DFT results

GeSi2 in P-3m1 by PET-MAD-S 1.6 (machine-learned potential) (remark: without LO-TO splitting) → highest Γ-point phonon frequency 490 cm^-1
SrPbSn2O6 in I4mm by GGA-PBE → mass density 7.385 g/cc, mean distance to the closest neighbouring atom 2.179 Å, unit-cell edge length a 5.835 Å, c 8.297 Å, avg. NN distance at the Sn site (5 neighbors) 2.063 Å